Computed values

amorphous SiO2, reaction Si-O + H2S → Si-SH + H-O of one molecule with one Si-O bond, at the bond with the lowest transition state found / r2SCAN on r2SCAN+rVV10 geometries (remark: barely checked against measurements; a learned potential made the glass; probably about 0.2 eV too low, to judge by coupled cluster on molecules) / activation barrier (from the molecule's lowest state beside the bond) 1.40 eV